DFT results

According to PBEsol at r²SCAN's lattice, Cd on Ga's site next to Si on Ga's site in zinc-blende GaP in F-43m (charge 0, Cs symmetry, local vibrational mode: the 3rd highest of 3) has a harmonic mode frequency ω (64-site supercell, Brillouin zone sampled at one point) of 440 cm^-1.